DFT results

Ni substituting for Si at the (113) twin boundary in C54 TiSi2, substituting for Si 0.4 Å from the boundary plane, one solute atom per 0.72 nm², with a the shortest axis and c the longest by r²SCAN (remark: not checked against measurements; the solute relaxes over 1 Å off that site) -> ΔE$_{seg}$ from a substitutional site in bulk TiSi$_2$ (negative = attractive) -1.81 eV